Within rev-vdW-DF2, AlBN$_2$ (No. 6) is found to have a mean atomic volume of 10 A^3/atom.
Ti$_3$W$_3$Al$_2$ (No. 155) was studied in revPBE, where its DOS within ~0.2 eV of E$_F$ equals 1.109 states/eV per atom.